Task: estimate the r2SCAN result for ordered Ba0.75Ca0.25O (Pm-3m, #221) (remark: doubtful: the cell and its end members may not have kept one structure).
Answer: enthalpy of mixing ΔH_mix from the Fm-3m end members BaO and CaO 133.8 meV atom⁻¹